Computed values

* (100) Ir$_{2}$PuSi$_{2}$ surface (P4/nmm), 6.1 Å film: MACE-MPA-0 (machine-learned potential) (remark: not the ground state) surface energy 1.6 J/m²
* Mg5ZnGe3O12 (P1): DFT (PBEsol) mean electronic relative permittivity 2.952, long-wavelength refractive index (mean over directions) 1.718
* (100) Ga$_{2}$Au$_{2}$Y surface (I4/mmm), 4.0 Å film: hybrid DFT (HSE06) calculated band gap 0.0 eV
* UNCl (P4/nmm), Se-on-Cl substitution (Se$_{\mathrm{Cl}}$), 12.5% Se: DFT (PBEsol) density of states within about 0.4 eV of the Fermi level 1.651 states/eV per atom, spin polarisation near the Fermi level 92.80 %, net spin moment of the cell 14.96 μB, largest spin moment on one atom 1.498 μB
* (110) Co$_{4}$Fe$_{5}$ surface (I4/mmm), 17.8 Å film: DFT (PBEsol) net moment 2.2 μB per atom
* TaRh (P2/m): DFT (PBEsol) density of states within about 0.2 eV of the Fermi level 0.952 states/eV per atom
* RbReO4 (I41/a), (001) surface, 16.2 Å film: BLYP calculated smallest direct gap 4.438 eV
* SnGaMg$_{4}$, film, in (101) orientation,, about 11 Å thick ({111} on the underlying cubic axes): hybrid DFT (HSE06) work function 3.7 eV
* stibnite (Sb$_{2}$S$_{3}$): HSE06@PBE calculated smallest direct gap 1.955 eV [experiment: smallest direct gap 1.72 eV (single crystal, optical absorption)]
* Pb$_{2}$ClF$_{5}$ (I4mm): GLLB-SC mean electron mass 0.66 electron masses
* (10-11) ordered Ga$_{0.4}$Al$_{0.6}$ surface (R-3m), 5.0 Å film: MGGAC work function 3.9 eV
* LiO2Cl (P42/ncm), sheet, 3 layers: rev-vdW-DF2 cleavage energy 0.3 J/m²
* TlAg$_{2}$AsS$_{4}$ (I222): DFT (r2SCAN) lattice constant a 6.710 Å, lattice constant b 6.934 Å, lattice constant c 8.213 Å, density 5.417 g/cm³, mean distance to the nearest neighbour 2.396 Å, shortest distance between two atoms 2.186 Å
* (001) NiPt$_{3}$Ta surface (C2/c), 4.4 Å film: DFT (r2SCAN) mean distance to the nearest neighbour 2.549 Å, distance between the film's outermost nuclei 3.040 Å, shortest distance between two atoms 2.500 Å
* VTlCs$_{2}$Se$_{4}$ (I-42m): DFT (PBEsol) bulk modulus 17 GPa
* FeV$_{3}$Hf$_{2}$ (R-3m), Zr-on-Hf substitution (Zr$_{\mathrm{Hf}}$), 1 in 8: SOGGA substitution energy 0.1 eV
* InS, Sn substituting for In in a sheet, 1 in 18: PBEsol+D3(BJ) (remark: doubtful: it includes the strain energy of another functional's geometry) substitution energy 1.3 eV
* Nb2AlC MAX phase (P63/mmc), Ru substituting for Al, 1 in 8: r2SCAN+rVV10 (remark: doubtful) substitution energy 1.6 eV
* (010) BiCuBaSe$_{3}$ surface (P2$_{1}$/m), 6.2 Å film: DFT (PBEsol) calculated band gap 0.9 eV
* ordered Ga$_{2}$AlP$_{0.5}$Sb$_{0.5}$Bi$_{2}$ (P1): DFT (r2SCAN) mean distance from Bi to its 4 nearest neighbours 2.741 Å
* Cu$_{2}$Ni$_{9}$Cr (P4/mmm), neutral Ni-on-Cr antisite defect (Ni$_{\mathrm{Cr}}$), 48-atom cell: BEEF-vdW (remark: doubtful) net spin moment of the cell 19.94 μB
* ordered In$_{0.625}$Al$_{0.375}$As (Pm): hybrid DFT (HSE06) calculated widest gap near the Fermi level 1.149 eV, calculated gap between filled and empty levels 1.149 eV
* Sn$_{4}$InPd$_{3}$La$_{2}$ (P-4m2): MS-B86bl density of states within about 0.4 eV of the Fermi level 0.384 states/eV per atom
* PtBa$_{4}$P, film, in (001) orientation,, about 10 Å thick (on the ordered crystal's own axes), with Pd for the outermost Pt: DFT (PBEsol) calculated band gap 0.0 eV
* ordered W$_{0.6}$Mo$_{0.4}$SSe (Cm): HISS (remark: doubtful) mean electron mass 0.58 electron masses
* RuO$_{2}$ (P4$_{2}$/mnm), Se-on-O substitution (Se$_{\mathrm{O}}$), 1 in 16: DFT (r2SCAN) lattice constant a 4.581 Å, lattice constant c 3.134 Å, mean distance from the doped site to its 3 nearest neighbours 2.235 Å, change in volume per atom 5.413 %
* Mg$_{2}$SiO$_{4}$ (P-3m1), Co-on-Si substitution (Co$_{\mathrm{Si}}$), 1 in 6: hybrid DFT (HSE06) (remark: doubtful) calculated widest gap near the Fermi level 3.062 eV [experiment: undoped Mg2SiO4 (forsterite, Pnma): band gap 8.8 eV (298 K, approximate value)]
* delafossite LaCuO2 (R-3m): HISS calculated widest gap near the Fermi level 4.436 eV, calculated gap between filled and empty levels 4.436 eV
* In$_{2}$Cu$_{4}$MnTi (P4/mmm), Co-on-Mn substitution (Co$_{\mathrm{Mn}}$), 1 in 4: DFT (r2SCAN) density of states within about 0.4 eV of the Fermi level 0.377 states/eV per atom, spin polarisation near the Fermi level 7.98 %, net spin moment of the cell 16.54 μB, largest spin moment on one atom 3.993 μB
* (010) Al$_{5}$Ir$_{6}$Zr surface (Cmmm), 18.8 Å film: DFT (LDA) (remark: doubtful: it includes the strain energy of another functional's geometry) surface energy 2.7 J/m²
* (100) IrF$_{4}$ surface (Fdd2), 14.0 Å film: hybrid DFT (HSE06) ionization potential 7.6 eV
* (11-20) Al$_{4}$AgYGe$_{2}$ surface (R-3m), 8.4 Å film: DFT (PBEsol) work function 4.2 eV